Computed values

When the dissociation of adsorbed HCOOH into COOH* and H* on Ru(101̄5) carrying 0.6 p-cymene per nm² (1.69 nm² cell, cymene: p-cymene) is calculated with harmonic transition-state theory on rev-vdW-DF2 (remark: this method missed its lab check on clean surfaces' barriers; the search may have missed a lower arrangement of the layer), the lg(k_rev/s⁻¹) at 300 °C, site-normalised, unit coverages is 3.8.

We ran PBEsol on HSE06 geometries on W_Hf-La_Hf in baddeleyite-type HfO₂ (charge -1, spin 1, about C1 symmetry, nucleus: La with 7 O at 2.24 to 2.45 Å, part of the defect, 3.36 Å from the atom with the most spin) (remark: hardly checked against measurements for such a metal; the isotropic part lacks core polarization) and found that its ¹³⁹La Fermi contact hyperfine coupling is 6.20 MHz and its axial component T of the ¹³⁹La A-tensor (A∥ = a_iso + 2T) is 0.70 MHz.